compound & system & functional & remark & Zr 3d5/2 core-level shift with respect to the substrate line [eV] \\
\hline
hydroxylated monoclinic ZrO$_2$($\bar{1}$11) surface (4.5 bridging OH/nm²) & surface Zr atom (bonded to 6 O, and to C of the adsorbate; 1.6 Å below the adsorbate-free surface's top heavy atom) beside intact adsorbed Ru(EtCp)2, adsorbate coverage of 0.75 per nm² & PBEsol ΔSCF on r²SCAN+rVV10 geometries & its lab check passed, but had no case like this; less sure for a transition metal in a compound & -0.22 \\